Calculated properties

Calculations on thallium calcium lead bromide (Tl2CaPbBr6) (P21/c) with r2SCAN+rVV10 yield an average atomic basin volume of thallium from Bader analysis of 31.5 Å^3, an average atomic basin volume of calcium from Bader analysis of 13.7 Å^3, an average atomic basin volume of lead from Bader analysis of 24.7 Å^3 and an average atomic basin volume of bromine from Bader analysis of 39.0 Å^3.

With r2SCAN+U+rVV10, we obtain for thallium manganese chromium bromide (Tl2MnCrBr6) (I4/m) an effective mass of conduction electrons within the a–b plane of 2.1 m₀ and an electron effective mass along c of 9.5 m₀.

With r2SCAN+rVV10, we obtain for rubidium strontium niobium sulfide (RbSrNbS4) (P21/m) a magnitude of the Sr quadrupole coupling constant of 29.2 MHz, a highest ν_NQR(Sr) of 4.76 MHz, an electric field gradient (EFG) Vzz at niobium nuclei of -4.06 ×10²¹ V/m², an electric field gradient asymmetry η at the niobium nucleus of 0.58, a magnitude of the Nb quadrupole coupling constant of 31.4 MHz and a highest ν_NQR(Nb) of 5.09 MHz.

With DFT (r2SCAN), we obtain for barium platinum boride (BaPt4B) (P6/mmm) a Ba 5d projected DOS at the Fermi level (states/eV per Ba atom) of 0.081, a Pt 5d projected DOS at the Fermi level (states/eV per Pt atom) of 0.44 and a B 2p projected DOS at the Fermi level (states/eV per B atom) of 0.18.

With DFT (r2SCAN), we obtain for TaNi2Zn (Fm-3m) a Ta 5d projected DOS at the Fermi level (states/eV per Ta atom) of 1.22, a Ni 3d projected DOS at the Fermi level (states/eV per Ni atom) of 0.81 and a Zn 3d projected DOS at the Fermi level (states/eV per Zn atom) of 0.014.

Calculations on Li2BaP2O7 (C2/c) with DFT (r2SCAN) yield a band-gap shift per unit pressure of 99.3 meV/GPa, a theoretical change in band gap per unit volumetric strain of -6.09 eV, a theoretical change in the smallest direct energy gap per unit volumetric strain of -6.26 eV and a bulk modulus under hydrostatic loading of 61.3 GPa.

With DFT (r2SCAN), we obtain for V2Ni6Ir intermetallic (C2/m) a small-sphere absorption in water over the 400–700 nm range of 8.0 μm²/μm³ and a small-sphere absorption in water over the 700–1350 nm range of 2.5 μm²/μm³.

With r2SCAN+rVV10, we obtain for barium scandium aluminum selenide (Ba2ScAlSe5) (Cmc21) an electron effective mass along [100] of 0.33 m₀, an electron effective mass along c of 0.67 m₀ and an electron effective mass me* along the b direction of 1.8 m₀.